Simulation summary

Crystal, Symmetry, Case, Method, Remark, Result
monoclinic PbGe₂, "Cm, no. 8", -, DFT (r2SCAN), -, average volume per atom 28.6 Å^3/atom
tetragonal lithium tetraiodoaluminate (LiAlI₄), "I4̄, no. 82", -1.5% biaxial strain in the (100) plane, WC, -, computed direct band gap 3.687 eV
PdSn2, Fm-3m, -3% uniaxial strain along [001], revTPSS, doubtful, strain energy per atom 3.512 meV atom⁻¹
hexagonal CsIrSe₂, "P6₃/mmc, no. 194", -, rSCAN, -, average volume per atom 25.4 Å^3/atom